DFT results

| Compound | Space group | Case | Functional | Result |
|---|---|---|---|---|
| orthorhombic Ga4P3As | Amm2, orthorhombic | - | PBEsol | unit-cell parameter a 3.887 angstrom; b lattice parameter 7.774 angstrom; unit-cell edge length c 10.99 angstrom; ρ_calc 4.468 g/cm^3; mean nearest-neighbour (NN) spacing 2.367 angstrom; average nearest-neighbor distance around Ga (CN = 4) 2.380 angstrom |
| A-type scandium oxide | - | (0001) surface plane, film thickness 5.6 Å | PBE | EA 3.1 eV |